Calculated properties

With HSE06 on r2SCAN geometries, we obtain for an O atom (bonded to 1 In and 2 Ga at 1.83 to 2.13 Å) in reduced-density amorphous InGaZnO4 (ρ = 5.24 g cm⁻³) (non-defective cell, melt-quench realization 2) (remark: such values missed their lab check; a learned potential made the glass) a ¹⁷O quadrupole coupling constant (C_Q) of 3.93 MHz.